Computed values

| crystal | symmetry | system | method | result | observed |
|---|---|---|---|---|---|
| strontium technetium oxide (SrTcO3) | C2/m | (100) slab, 12.2 Å thick layer | HLE17 | calculated VBM–CBM gap 0.68 eV | - |
| Pb3Mg3P2TeO14 | P321 | - | HSE06 | a 8.458 Å; lattice constant c 5.221 Å | a = 8.407, c = 5.216 Å (trigonal, X-ray diffraction) |
| intermetallic VIr6Rh | P4/mmm | neutral Ir on the vanadium site, 32 atoms per supercell, pure elements as reference | PBEsol | formation enthalpy 1.99 eV | - |
| L21 InCu2Ho (110) | - | 4.6 Å thick layer | PBEsol | WF 3.14 eV | - |
| intermetallic Ru3AuAl4 | Pmmm | Pd substitutional on Ru (14-fold site), 1 out of 12 | PET-OMat-S (machine-learned potential) | substitution energy -0.30 eV | - |
| intermetallic W2Ir3RhAl2 | I4mm | - | PET-MAD-S 1.6 (machine-learned potential) | incompressibility 230 GPa | - |
| intermetallic Ni2Ga2Al (11-20) | P-3m1 | 6.0 Å thick layer | r2SCAN | average nearest-neighbour interatomic distance 2.390 Å; vertical distance between the film's topmost and bottommost nuclei 4.111 Å; smallest interatomic separation 2.352 Å | - |
| magnesium hafnium oxide (MgHfO3) | R-3 | (10-11) slab, 13.1 Å thick layer | WC | E_vac − E_VBM 6.13 eV | - |